DFT results

* Hg<sub>5</sub>Cd (#189): DFT-PBEsol calculated band gap 0.00 eV
* Mg<sub>2</sub>CdZr (#123): DFT-r2SCAN calculated band gap 0.00 eV
* Rb<sub>2</sub>TeBr<sub>2</sub>Cl<sub>2</sub>I<sub>2</sub> (#12), -4.5% uniaxial strain along [010], other dimensions held: evGW0@r2SCAN calculated band gap 3.30 eV
* Ni<sub>2</sub>Ru<sub>3</sub>Mo (#38), +2% uniaxial strain along [100]: DFT (LDA) calculated band gap 0.00 eV
* AlNi<sub>2</sub>Mn (#65), on the lattice of MnPt2Al: DFT-HSE06 calculated band gap 0.00 eV
* Rb<sub>3</sub>KIn<sub>4</sub>Bi<sub>4</sub>H<sub>4</sub> (R3m): DFT-PBEsol (remark: doubtful: the gap is so narrow that the bands may be crossed or inverted) calculated band gap 0.05 eV
* vanadium(IV) carbide (#63): PBEsol+DMFT calculated band gap 0.00 eV; vs observed: VC (NaCl type, Fm-3m): band gap = 0 eV (a metal, no gap)
* β-tungsten silicide, +0.8% uniaxial strain along [1-100]: vdW-DF2 calculated band gap 0.00 eV; vs observed: WSi2 (hexagonal, P6222): band gap = 0.4 eV (film, resistivity vs temperature)